formula  space group  case  functional  cathodic limit vs. Na [V]  Na capacity of the first reduction step [mAh/g]  oxidative decomposition voltage relative to sodium metal [V]  Qox (first step, Na extraction) [mAh/g]
Na2(N3)F  C2/m  metal: Na  DFT-r2SCAN  0.24  125  0.52  250